Computed values

| formula | system | theory | remark | QCC C_Q for Zn-67 [MHz] | η<sub>Q</sub> |
|---|---|---|---|---|---|
| In-Ga-Zn oxide (amorphous, 1:3:6 metal atomic ratio) | Zn atom (bonded to 4 O at 1.93 to 1.97 Å), defect-free, quenched sample 7 | r2SCAN | such values missed their lab check; a learned potential made the glass | 9.9 | 0.27 |